Calculated properties

When a single Ag adatom at a B step (with a triangular microfacet) of Pd(111) is calculated with transition-state theory on RPBE with PBEsol's prefactor (remark: the same calculation in r2SCAN+rVV10 missed its lab check on barriers; the slab's magnetism may be an artefact), the Γ_edge per path for hops along the step foot at 25 °C is 2.1e+07 s⁻¹, the Γ_edge per path for hops along the step foot at 100 °C is 2.1e+08 s⁻¹, the Γ_edge per path for hops along the step foot at 250 °C is 2.7e+09 s⁻¹ and the Γ_edge per path for hops along the step foot at 400 °C is 1.2e+10 s⁻¹.
When the band of the Al-N stretch of NH2 bonded to Al (one mode per cell) on AlN(10-10) passivated with one NH2 group on every outermost Al and one H atom on every outermost N (simulation cell of 0.9 nm²) is calculated with r2SCAN+rVV10, the harmonic wavenumber is 766 cm-1.
We ran DFT-HSE06 on Si on N's site in wurtzite GaN (P63mc) (neutral, 1 unpaired electron) (remark: from a small supercell, whose images affect the defect strongly) and found that its distance between Si and its nearest Ga neighbour is 2.21 Å, its Si–Ga stretching force constant for the nearest Ga atom is 12.6 eV/Å², its Si–Ga distance to the 2nd nearest Ga atom is 2.21 Å, its k_stretch(Si–Ga) for the 2nd closest Ga atom to Si is 13.8 eV/Å², its d(Si–Ga) for the 3rd nearest Ga atom is 2.22 Å and its k_stretch(Si–Ga) for the 3rd nearest Ga is 11.0 eV/Å².
We ran r2SCAN+rVV10 on tetragonal (P42/nmc) Hf0.5Zr0.5O2 with Ho on 12.5% of the cation sites and compensating vacancies on 3.12% of the O sites (stress-free, one quasi-random Hf14Zr14Ho4O62 cell) (remark: this method missed its lab check) and found that its ΔE vs. Pca2_1 is -15.6 meV per formula unit.
We ran DFT-r2SCAN on Zn-site Mo (Mo_Zn) in MgZn3Se4 (P-43m, cubic) (ordered alloy) and found that its dNN(Mo–Se) at q = +2 is 2.46 Å, its displacement of Mo from the lattice site in charge state +2 is 0.02 Å, its dNN(Mo–Se) at q = +1 is 2.53 Å, its displacement of Mo from the lattice site in charge state +1 is 0.02 Å, its dNN(Mo–Se) at q = -1 is 2.66 Å and its displacement of Mo from the lattice site in charge state -1 is 0.03 Å.
When O-site N (N_O) in monoclinic ZrO2 (O site, CN = 3 (Zr), d_avg = 2.09 Å, M = 0 μB (q = +1), 1 μB (q = 0)) is calculated with DFT-HSE06 (remark: one charge is never the lowest (negative U); a lower electronic state was found; one vibration describes it poorly; the host also self-traps holes; such barriers missed their lab check, and real ones can be far lower), the Eb,p (classical, CC diagram, q = 0 before capture) is 0.12 eV.
When a single-atom Al adsorbate on free-standing puckered SnS monolayer is calculated with DFT-HSE06 (remark: the defect holds the carrier little better than the perfect sheet does; the same atoms are lower as another defect; an unsure charge correction; such values missed their lab check), the transition level ε(-1/-2) measured from the VBM is 2.60 eV, the transition level ε(-1/-2) measured down from the CBM is -0.37 eV and the charge-state transition energy E(-1/-2) on the absolute vacuum scale is -2.61 eV.
We ran PBEsol on HSE06 geometries on the Si-Si pair (Si_Hf–Si_Hf) in HfZrO4 (Pc, monoclinic) (polar orthorhombic phase, Hf and Zr in alternate (001) planes, charge -1, spin 1/2, about C1 symmetry, nucleus: Hf with 7 O at 2.01 to 2.27 Å, 3.42 Å from the atom with the most spin) (remark: hardly checked against measurements for such a metal; this charge is never the stable one; the isotropic part lacks core polarization) and found that its A_iso(¹⁷⁷Hf) is -7.80 MHz and its ¹⁷⁷Hf dipolar HFC A_dip (A∥ = A_iso + 2A_dip) is 3.33 MHz.
We ran HSE06+D3(BJ)//r2SCAN+rVV10 on 6-atom zinc nucleus on α-cristobalite SiO2(101) bearing 4.9 single (non-geminal) silanols per nm² (lowest-energy structure found, unreacted with the surface) (remark: the same calculation in r2SCAN+rVV10 missed its lab check) and found that its energy per atom to break the cluster up completely into isolated adatoms on the surface is 0.10 eV, its average binding energy per atom of the supported cluster, free-atom reference (positive = bound) is 0.39 eV and its fragmentation energy into adsorbed clusters of 4 and 2 atoms is 0.19 eV.
We ran rev-vdW-DF2//r2SCAN+rVV10 on a neutral Si atom on Al's site in bare AlSb(110) surface (surface supercell of 1.61 nm²) (remark: r2SCAN+rVV10 missed its lab check) and found that its ΔE_seg from layer 6 to the surface layer, negative when the atom prefers the surface layer is -0.56 eV, its E(layer 2) − E(layer 6) is -0.30 eV, its subsurface segregation energy from layer 6 to layer 3, negative if favored is -0.28 eV and its layer-6-to-layer-4 segregation energy, negative values favour segregation is -0.14 eV.
When the elementary step Hf(NH3)Cl3* → Hf(NH3)Cl2* + Cl* at the Hf/N-terminated (100) surface of HfN is calculated with rev-vdW-DF2, the breaking Hf-Cl bond distance at the TS is 3.40 Å, the rigid-slab imaginary frequency at the first-order saddle point, given as a positive number is 53 cm-1, the Bader charge on the adsorbate in the transition state (net) is -0.86 e and the ZPE correction to Ea,fwd is 0.01 eV.
When a parallel bilayer of CdI2-type ZnCl2 on PtS2 in AbC CaB stacking (anion positions in capital letters, lowest plane first, strained to remove the lattice mismatch) is calculated with DFT (LDA) (remark: not checked against measurements), the energy difference ΔE from the AbC AbC configuration is 48.43 meV per unit cell, the spacing of the atomic planes bounding the van der Waals gap is 3.603 Å and the out-of-plane potential difference (top minus bottom, in vacuum) is 75.0 mV.
When the La-Zn pair (La_Al–Zn_Al) in alpha-Al2O3 (charge 0, spin 1/2, about C1 symmetry, nucleus: Zn with 4 O at 1.88 to 2.06 Å, part of the defect, 2.43 Å from the atom with the most spin) is calculated with PBEsol on HSE06 geometries, the ⁶⁷Zn electric quadrupole coupling e²qQ/h is 25.1 MHz and the Voronoi atomic spin population ρ is 0.011 electrons.
When an O atom (bonded to 2 In and 2 Zn; 3.81 Å from the defect) at interstitial H (charge +1; as a hydroxyl; nearest metals Zn at 2.4 Å, Zn at 2.4 Å, Zn at 2.6 Å, In at 2.6 Å and In at 2.9 Å) in amorphous In-Zn-O with In:Zn = 1:3 is calculated with DFT-r2SCAN (remark: not checked against measurements; a learned potential made the glass; without the cell's charged background, about 0.2 eV higher per unit of positive charge; with the core hole its sign may differ), the initial-state O 1s core-level binding energy shift relative to the O average in the defect-free film is 0.03 eV and the defect-induced initial-state shift in the O 1s binding energy of the same atom is 0.02 eV.
When the gas-phase ion-pair formation e⁻ + TiCl3(NMe2) → TiCl3⁻ + NMe2⁺ (rearranged) + e⁻ is calculated with r2SCAN-D4//ωB97X-D3(BJ) (remark: not checked against measurements), the thermodynamic energy threshold E_thr at 0 K is 7.34 eV.
When the Sn-H pair (Sn_Hf–H_i) in monoclinic HfO2 (P21/c, monoclinic) (N↑ − N↓ equivalent to 1 μB at q = 0 and 0 μB at q = -1, higher-lying local minimum at q = 0) is calculated with DFT-r2SCAN (remark: one charge is never the lowest (negative U); it has rearranged away from the named sites; this method missed its lab check), the transition level ε(0/-1) measured from the VBM is 1.94 eV and the transition level ε(0/-1) measured down from the CBM is 2.65 eV.
We ran HSE06 on r2SCAN geometries on a Ga atom (bonded to 5 O; to 4 O without the defect; 3.75 Å from the defect) at an O vacancy (charge +2; the missing O was bonded to 2 Ga and 1 Zn; nearest metals Ga at 1.9 Å, Ga at 2.0 Å, Zn at 2.0 Å, Zn at 3.2 Å and Ga at 3.3 Å) in amorphous Ga-Zn-O with Ga:Zn = 2:1 (remark: such values missed their lab check; a learned potential made the glass; includes a lasting rearrangement of the glass; the sign means little, as η is near 1) and found that its ⁷¹Ga NMR quadrupolar coupling parameter C_Q is -14.2 MHz.
When the aqueous cleavage of the Ge-Si bond of Ge(OH)2-Si on an edge of a ten-atom cage cut from silicon and capped with H, as on a (100) face, with Si elsewhere (a cluster model of SiGe) by HF2⁻ (3 additional explicit water molecules, 1 M etchant, associative mechanism) is calculated with PBE0-D3(BJ)/SMD//B3LYP-D4 (remark: this method missed its lab check), the Gibbs free energy of the product complex relative to the separated reactants at 25 °C is 25.7 kJ/mol.
We ran PBE0-D3(BJ) on r2SCAN+rVV10 geometries on the reaction Si-N + HBr → Si-Br + H-N of one molecule with one Si-N bond in non-crystalline Si4O5N2 (one representative scissile bond of 1.73 Å making angles of 111° and 117° at N, first shells: 3 O and 1 N around the attacked Si, 3 Si around the leaving N) (remark: not checked against measurements; a learned potential made the glass) and found that its relative energy ΔE of the reactant complex (free gas + empty glass = 0) is -0.46 eV.
When gaseous InCl2(NHtBu) (name: (tert-butylamido)dichloroindium) is calculated with G0W0@ωB97X-D3(BJ)//ωB97X-D3(BJ), the electron binding energy of occupied level 1, numbered downward from the highest with degenerate levels taken together is 9.3 eV.
When fluorine diffusion along the coincidence-site-lattice interface between iridium (111) and nitrogen-terminated TiN(111) (16:13 supercell match, relative rotation 13.9°, with the strain (0.8% and 0.8%) applied to TiN) is calculated with RPBE (remark: the same calculation in r2SCAN missed its lab check; an idealized interface), the total activation energy for diffusion along [-101] is 2.00 eV, the total activation energy for diffusion along [1-21] is 2.00 eV, the minimum activation energy over directions, referenced to bulk diffusion is -0.81 eV and the Qgb,min − Q_bulk + E_seg is -4.23 eV.
When Al on Si's site next to interstitial C in diamond cubic Si (Fd-3m) (net spin 1 μB at charge 0 and 0 μB at charge -1, in a metastable form at charge -1) is calculated with HISS (remark: such barriers missed their lab check, and real ones can be far lower), the classical electron capture barrier at charge 0 from the configuration coordinate diagram is 0.02 eV, the Marcus activation energy for electron capture by the defect in charge state 0 is 0.02 eV and the nonradiative hole capture barrier in the Marcus approximation, charge state -1 before capture is 2.23 eV.
When the Ar interstitial (Ar_i) in Ni3Si (Pm-3m, cubic) (energetically most favorable site, chemical potential taken from gaseous Ar) is calculated with RPBE on rescaled r2SCAN geometries (remark: not checked against measurements; the lowest interstitial has a host atom off its site, which may take a high barrier to reach; in the undisturbed crystal it would dissolve less, bind to vacancies more strongly and perhaps move faster; the small cell strains the interstitial, raising its energy), the solution energy without ZPE correction is 11.15 eV and the solution energy with zero-point vibrational energy (ZPVE) evaluated at the r2SCAN level is 11.19 eV.
We ran PBEsol on r2SCAN geometries on the recoil ejection of ZnCl from the surface of ZnO(10-10) (wurtzite), bare then modified, O ⟶ 2 Cl at 1.5 nm⁻² (outward normal kick, whole ZnCl moiety with shared ligands, anchored by 2 Zn-O, 1 Zn-Cl and 2 Cl-Zn bonds, Zn 2.85 Å below the highest atom, 1.34 nm² cell, 0 K) (remark: not checked against measurements) and found that its frozen-fragment dissociation energy for loss of neutral ZnCl is 6.84 eV.
When an O atom (bonded to 2 Ga and 1 Zn; 3.01 Å from the defect) at an O vacancy (charge 0; the missing O was bonded to 3 Ga; nearest metals Ga at 1.5 Å, Ga at 1.6 Å, Ga at 2.1 Å, Ga at 3.6 Å and Ga at 3.7 Å) in amorphous Ga-Zn-O with Ga:Zn = 5:1 is calculated with LAK on r2SCAN geometries (remark: such values missed their lab check; a learned potential made the glass), the ¹⁷O quadrupole coupling constant (C_Q) is 5.31 MHz.
We ran BEEF-vdW on rescaled rev-vdW-DF2 geometries on Ga in place of one Ta atom 3.3 Å below the N-terminated ε-TaN(10-11) surface (remark: the same calculation in rev-vdW-DF2 missed its lab check on pure metals) and found that its E_subst for Ga replacing Ta, with μ(Ga) = E(GaH3, gas) − (3/2)E(H2, gas) and μ(Ta) = E(solid Ta) per atom is 1.98 eV.
When the reaction Co(C5H5)(CO)* → Co(C5H5)* + CO* (further dissociation; following CoCp(CO)2 → Co(C5H5)(CO)* + CO*; the grafted Co is bonded to four W of the surface) on bare W(110) (1.13 nm² cell) is calculated with r2SCAN+rVV10 (remark: not checked against measurements), the activation energy is 0.44 eV and the backward reaction barrier is 0.00 eV.
When SiH3SiHSiH3 adsorbed at 1.8 C6H6 nm⁻² precoverage on the Si-terminated tetragonal MoSi2(112) surface (A = 1.65 nm²) is calculated with RPBE//rev-vdW-DF2 (remark: the same calculation in rev-vdW-DF2 missed its lab check on clean surfaces; the clean surface's cell may differ in width), the change in adsorption energy relative to the clean surface (positive = weaker binding) is 0.56 eV.
When an In atom (bonded to 5 O; 3.31 Å from the defect) at an O vacancy (charge +2; the missing O was bonded to 2 In and 2 Zn; nearest metals Zn at 2.1 Å, In at 2.2 Å, In at 2.3 Å, Zn at 2.4 Å and Zn at 3.2 Å) in amorphous In-Ga-Zn oxide (In:Ga:Zn = 5:1:6) is calculated with DFT-r2SCAN (remark: such values missed their lab check, which had only other elements; a learned potential made the glass), the C_Q(¹¹⁵In) is -100 MHz and the electric field gradient asymmetry parameter is 0.59.
When Al2SiO5/GaN(0001) interface with a nearby oxygen vacancy (2.4 Å into the amorphous Al2SiO5 from interface 1, the Ga face, (0001), of GaN against Al2SiO5, total charge +1, reaction: among the atoms of Si-H-Si, a step that breaks O-Al, O-Si, O-Al and Si-H and forms O-H, Al-O and Si-Si) is calculated with DFT-r2SCAN (remark: one path at one site in one model; a more direct path may be much lower; not checked against measurements), the Ea,fwd is 2.78 eV.
We ran ωB97M-V/SMD//B3LYP-D4 on aqueous H3PO4 attack on the Sn-O bond joining Sn(OH)3 and OZn(OH)(H2O)2 in a cluster model of an In/Ga/Zn/Sn oxide like IGZO or ITO (plus 3 explicit H2O, etchant conc. 1 M, route beginning with attachment of the incoming group to the metal) (remark: this method missed its lab check; includes the metal's uptake of water; the metal may hold too few waters; forms with a further bridge, which can be much lower, were left out) and found that its ΔE_elec(separated reactants → IM1, bond unbroken, new metal-bound group other than H2O) is -245.7 kJ/mol, its electronic energy of the second transition state (hydrogen transfer) with respect to the isolated reactants is -208.6 kJ/mol, its IM2 electronic energy vs. isolated reactants (non-water ligand added to metal, target bond unbroken) is -209.8 kJ/mol and its electronic energy change from the separated reactants to transition state 3 (Sn-O bond dissociation) is -202.5 kJ/mol.
When H interstitial in amorphous In-Mg-O (In:Mg = 5:1) is calculated with DFT-HSE06 (remark: a learned potential made the glass; not checked against measurements; the RPA puts such levels lower in energy), the SD over samples of ε(+1/-1) (most stable site for each charge, hydride only at q = -1) is 0.10 eV.